Computed values

With HSE, we obtain for MgCu5 (space group R32, no. 155) a DOS near EF (about ±0.2 eV) of 0.233 states/eV per atom.

Calculations on the (10-10) α-UO3 surface (space group P-3m1, no. 164) (9.8 Å thin film) with GGA-PBEsol yield a surface energy per unit area of 0.68 J/m^2.

With GGA-PBEsol, we obtain for a neutral Sc interstitial in ScCr2AlO6 (space group R3) (40-atom cell, from the pure elements) a defect formation enthalpy ΔHf of 1.35 eV.

With HSE, we obtain for the (100) MnFe2Ni3 surface (space group P4/nmm, no. 129) (7.0 Å thin film) a magnetic moment per atom of 2.09 μB per atom.